Simulation summary

| crystal | symmetry | functional | max abs(m) in Mn atomic spheres [μ_B] |
|---|---|---|---|
| Sr₃MnTi₂O₉ | P-3m1, No. 164 | hybrid DFT (HSE06) | 2.58 |